Bi2S3, two-dimensional structure, biaxially strained in plane by +2.4% by SevenNet-0 (machine-learned potential) => strain energy 7.540 meV/atom, mean normal membrane stress (tension positive) 1.719 N/m
BaCoOSe (Cmcm), +1.2% biaxial strain in the (001) plane by PET-OMat-S (machine-learned potential) => strain energy 2.177 meV/atom, mean biaxial stress (tension positive) 1.324 GPa